[PBE+D3(BJ)] 4H-SnS₂, +1.6% biaxial strain in the (0001) plane, other dimensions held: average nearest-neighbour interatomic distance = 2.600 Å, shortest S–neighbor distance in the first coordination shell = 2.600 Å, longest S–neighbour distance in the first coordination sphere = 2.601 Å